Computed values

## oxygen vacancy near the SiO₂/Si(110) interface, at a depth of 2.6 Å in amorphous SiO₂ from interface 2, 2-fold coordinated by Si
HSE results
remark: one site in one model; the carrier is trapped on other atoms nearby; its rebonding leaves an atom further out short of a bond
smallest Si-Si interatomic distance across the vacant site (charge state +1): 4.95 angstrom
largest Hirshfeld atomic magnetic moment, on Si, in charge state +1: 0.53 μ_B

## transfer of N(CH₃)₂ from adsorbed Al(N(CH₃)₂)(Me-amd) onto the Al/Ru-terminated RuAl(110) surface to leave adsorbed Al(Me-amd), Me-amd: N,N'-dimethylacetamidinate
harmonic transition-state theory on rev-vdW-DF2 results
remark: this method missed its lab check on barriers
log₁₀ of the forward rate constant kf (s⁻¹) at 200 °C: 5.2
log₁₀ of the forward rate constant kf (s⁻¹) at 300 °C: 6.6
log₁₀ of the forward rate constant kf (s⁻¹) at 400 °C: 7.5
log10 of the reverse rate constant in s⁻¹ at 300 °C, per site at unit coverages: 9.5

## diamond cubic Si (Fd-3m), In–Co defect pair (In_Si–Coᵢ), charge 0, spin 1, about C3v symmetry, nucleus: Si with 4 Si at 2.35 to 2.36 Å, 4.52 Å from the atom with the most spin, mean of 3 alike
HSE results
remark: the isotropic part lacks core polarization
²⁹Si principal hyperfine coupling constant (smallest in magnitude): -3.42 MHz
intermediate-magnitude principal value of the ²⁹Si hyperfine tensor: -3.55 MHz
largest-magnitude principal value of the ²⁹Si hyperfine tensor: -4.86 MHz

## O vacancy near the interface of SiO₂ on the polar faces of Al₀.₂₅Ga₀.₇₅N, Al₀.₂₅Ga₀.₇₅N(0001) metal face/a-SiO₂ interface 1, 3.6 Å into the SiO₂, at a site bonded to 2 Si
HSE results
remark: one site in one model
net spin polarization N↑ − N↓ in charge state +2: 0.00 μ_B
smallest Si-Si interatomic distance across the vacant site (charge state +2): 5.40 angstrom

## COOH on the (321) surface of molybdenum precovered with 1.2 C₆H₆ species per nm², cell cross-section 1.67 nm^2
optB88-vdW//rev-vdW-DF2 results
remark: the same calculation in rev-vdW-DF2 missed its lab check on clean surfaces
ΔE_form with H₂O, CH₄ and H₂ gases as the energy reference: 0.26 eV

## h-BN (P6₃/mmc), Be–vacancy defect pair (Be_B–V_N), at the measured lattice, charge +2, atom: B with 2 N at 1.33 to 1.34 Å, 1.9 Å from the defect
r2SCAN ΔSCF results
remark: such values missed their lab check, which had only other elements
initial-state term of ΔEB(B 1s) (defective minus perfect crystal): 3.78 eV

## reaction Ru(C₆H₆)* + O* → Ru* + cyclo[CH(O)CHCHCHCHCH]* on Ru(10-11)
harmonic transition-state theory on r2SCAN+rVV10//rev-vdW-DF2 results
remark: the same calculation in rev-vdW-DF2 missed its lab check on barriers; an adsorbate's ring lies on the surface, and has nearly left its metal; the saddle is only one stage's, and another may be higher; DFT didn't follow the whole path
log10 of the forward rate constant in site⁻¹ s⁻¹ at 200 °C and unit coverages: -13.1
log10 of the forward rate constant in site⁻¹ s⁻¹ at 300 °C and unit coverages: -8.4
log10 of the forward rate constant in site⁻¹ s⁻¹ at 400 °C and unit coverages: -5.2

## W (Im-3m), kink in the step along [1-11] on the (110) surface, unreconstructed, from the vicinal (15 10 -3) surface with kinks 10.0 Å apart and terraces 8.8 Å wide, mean over the W atoms with 8 neighbours within 3.28 Å
GGA-PBEsol results
displacement Δz from the ideal bulk site along the outward normal of the vicinal surface: -0.18 angstrom
average relative bond-length change Δd/d_bulk: -2.8 %
occupied d-band center relative to the Fermi level: -2.26 eV

## the aqueous equilibrium [Sn(C2H9N2)(OH)(H2O)3]²⁺ + C2H8N2 ⇌ [Sn(C2H8N2)(C2H9N2)(OH)]²⁺ + 3 H2O, ligand, in any protonation state: ethylenediamine
ωB97M-V/C-PCM//B3LYP-D4 with no outer waters results
remark: the same calculation in ωB97M-V/SMD missed its lab check
base-10 logarithm of the binding constant K at 25 °C: 12.5

## Mo₃Si (Pm-3n), Cr₃Si-type phase, stretched in the [110] direction under uniaxial stress conditions
r²SCAN results
remark: past the first instability in r2SCAN
volume change at 20% tensile strain: 8.4 %
volume change at 22.5% tensile strain: 9.4 %
volume change at 25% tensile strain: 10.4 %
volume change at 27.5% tensile strain: 11.4 %
volume change at 30% tensile strain: 12.4 %
volume change at 32.5% tensile strain: 13.4 %

## amorphous In-Zn oxide (In:Zn = 1:2), O atom (of a hydroxyl; neighbours Zn at 1.88 Å (which has 4 O), In at 2.13 Å (5 O); H at 1.016 Å; 1.02 Å from the defect) at interstitial H (charge +1; as a hydroxyl; nearest metals Zn at 2.3 Å, In at 2.7 Å, Zn at 2.8 Å, In at 2.9 Å and Zn at 3.0 Å), 1 eV broadening, energy scale calibrated to ZnO's measured peak
r2SCAN with a full core hole results
remark: such values missed their lab check; a learned potential made the glass; includes a lasting rearrangement of the glass
E_onset (O K-edge, σ = 0.25 Mb): 532.73 eV
center of gravity of the O K-edge absorption from 528 to 548 eV: 539.72 eV
location of the 1st of 3 maxima in the O K-edge absorption cross-section: 534.3 eV
O K-edge absorption peak energy (2nd of 3 peaks): 539.1 eV
O K-edge absorption peak energy (3rd of 3 peaks): 544.9 eV

## CaF2 (Fm-3m), interstitial Cr, in the lowest form on its migration path
GGA-PBEsol results
remark: depends on the cell's size; not checked against measurements
relaxation volume ΔV_rel of the +1 charge state, Fermi energy at the valence band edge: 13.7 Å³
relaxation volume in charge state +1 with the Fermi level at the conduction band minimum: 24.6 Å³

## wurtzite (B4) ZnO with a bare (10-10) surface, B atom (in BCl2; bonded to 2 Cl, and to O of the surface) of reacted BCl3 (split into BCl2 (on O and Zn) and Cl (on Zn)), θ = 0.75 nm⁻²
r2SCAN ΔSCF on r2SCAN+rVV10 geometries results
remark: its lab check passed, but had no case like this; other products may be lower; less sure, as electrons probably drifted into a level that the hole pulls down
B 1s core-level binding energy (CLBE, from the surface's pre-adsorption vacuum level, aligned to one measured peak): 198.50 eV

## acetylacetone (enol) adsorbed on AlN(10-10), with one NH2 on each top Al and one H on each top N, coverage 1.08 × 10¹⁴ cm⁻², molecular state
HSE06-D3//r2SCAN+rVV10 results
remark: not checked against measurements; at best metastable, as a reacted form is lower in r2SCAN+rVV10
E_ads (negative for stable adsorption): -0.56 eV

## bare monoclinic ZrO2(001), ordered monolayer of the phosphonic acid C6H7O3P (R-PO(OH)2 → RPO3H* + H*, R = phenyl, H* on a surface anion), 3.73 molecules per nm², 1 per cell
r2SCAN+rVV10 on rev-vdW-DF2 geometries results
remark: not checked against measurements; the surface may rebuild to a lower form; includes a rearrangement of the surface
energy change per molecule on reaction of the gas with the uncoated surface (negative if energy is released): -3.87 eV

## cubic Y₂O₃ (Ia-3), substitutional Cl impurity at the O site, charge -1, spin 1, about C1 symmetry, nucleus: Cl with 4 Y at 2.54 to 2.75 Å and 2 O at 2.90 Å, part of the defect, 2.66 Å from the atom with the most spin
HSE results
remark: the isotropic part lacks core polarization; in a test radical the isotropic part was over 25% off the all-electron value
smallest-magnitude principal value of the ³⁵Cl hyperfine tensor: 5.84 MHz
³⁵Cl A-tensor eigenvalue with the middle absolute value: 5.97 MHz
largest-magnitude principal value of the ³⁵Cl hyperfine tensor: 6.98 MHz